First-principles data

HSE predicts that Sc<sub>2</sub>PbSb in Cmcm has a computed energy gap of 0.00 eV.
GGA-PBEsol predicts that Cu2CdGeTe4 in I-42m (-1% uniaxial strain along [001]) has a computed energy gap of 0.00 eV.
GLLB-SC predicts that Sr3Mg3SeTeS4 in C2 has a computed energy gap of 3.71 eV.
r²SCAN gives Cs<sub>4</sub>TaV<sub>3</sub>N<sub>8</sub> in P-4m2 a computed energy gap of 1.00 eV.